{"formula": "monoclinic HfO2", "case": "H interstitial defect paired with F replacing O (H_i–F_O), O site in a shell of 3 Hf, mean radius 2.08 Å, charge states +2 and +1 with net moments of 0 μB and 1 μB respectively", "xc": "HISS + one-dimensional multiphonon theory with HSE06 coupling", "remark": "one charge is never the lowest (negative U); the pair isn't bound at some charges; from an extrapolated curve; near or past the s-wave limit, so it only shows fast capture; such values missed their lab check badly, and real capture can be far faster", "σ_n(T = 300 K) for direct multiphonon capture of an electron at a defect of charge +2 [cm²]": 2.8e-13}